Simulation summary

formula & symmetry & method & shortest Os–Cl bond length [Å] & shortest Li–Cl bond length [Å] & shortest Na–Cl bond length [Å] \\
\hline
NaLiOsCl6 & P-31c & r²SCAN & 2.34 & 2.54 & 2.81 \\